DFT results

Q: What does r2SCAN give for Sc₆CuTe₂ in P-62m?
A: The rigidity modulus is 48.0 GPa, the elastic modulus is 119 GPa, the ν is 0.24, the ρ is 4.95 g cm⁻³, the bulk modulus −V(∂P/∂V) is 75.7 GPa and the A^U is 0.17.

Task: estimate the r2SCAN result for Ba₃Ga₂Ge₃ in Cmcm.
Answer: ρ × λ (worst axis) 124 ×10⁻¹⁶ Ω m²